Computed values

CsCl-type FeSi, Ta at the Fe position, 1 in 16 / r2SCAN / density of states within about 0.4 eV of the Fermi energy: 0.360 states/eV per atom
Ti17PbO18 (R3m) / HSE06 / density of states within about 0.4 eV of the Fermi energy: 0.138 states/eV per atom
HfNb4WC4 (P-1), neutral C vacancy (next to 1 Hf, 3 Nb and 2 W), 30-atom cell / r2SCAN+SOC / density of states within about 0.4 eV of the Fermi energy: 0.369 states/eV per atom
Ca<sub>4</sub>LaTe<sub>8</sub>Y<sub>3</sub> (R-3m), Br at the Te position (next to 3 Ca, 1 La and 2 Y), 1 in 16 / r2SCAN / density of states within about 0.4 eV of the Fermi energy: 0.449 states/eV per atom